DFT results

crystal, symmetry, case, method, remark, result
MgZnSnO4, Imma, -, GGA-PBEsol, -, lowest Γ-point phonon frequency excluding acoustic modes (imaginary reported as negative) 109.5 cm^-1; average electronic part of the relative permittivity 4.065; average κ_L at 300 K 18.17 W m-1 K-1; mean κ_lat of the monoisotopic crystal at T = 300 K 18.71 W m-1 K-1; isotropically averaged refractive index n(λ → ∞) 2.016
Ag5BiF8, C2/m, -, SevenNet-0 (machine-learned potential), -, heat of formation -1.35 eV atom⁻¹
Cd2MnI5Cl, Cm, -, rVV10, -, heat of formation -0.91 eV atom⁻¹
BeCdO2, I-42d, P = 6 GPa, r²SCAN, without LO-TO splitting, highest Γ-point phonon frequency 747 cm^-1
K2CdSiS4, I-42m, -, PET-OMAD-S (machine-learned potential), -, bulk modulus B_0 27 GPa
PbGe2Si2, Imm2, -, DFT-LDA, doubtful: it includes the strain energy of another functional's geometry, heat of formation 0.21 eV atom⁻¹
ordered Ba0.5Sr2.5SiO5, Fmm2, -, r2SCAN+D3(BJ), doubtful, orientationally averaged effective hole mass (harmonic average) 1.275 m₀
MoSn2, I4/mcm, -, PET-OMAD-S (machine-learned potential), -, V/N 20.3 Å3/atom